## Ta₃Mo₄ in R3m
DFT (r2SCAN) results
density: 13.31 g/cm³
mean distance to the nearest neighbour: 2.737 Å
lattice constant a: 4.523 Å
lattice constant c: 19.57 Å
mean distance from the Ta site to its first shell of neighbours: 2.927 Å